Crystal	Symmetry	System	Functional	Remark	Vacancy trapping energy of interstitial boron neglecting zero-point energy (positive when trapping is favorable) [eV]	Vacancy trapping energy of interstitial boron with zero-point correction (positive when trapping is favorable) [eV]
Ta	Im-3m	B trapped at a vacancy, B next to 9 Ta	r²SCAN	not checked against measurements	1.16	1.24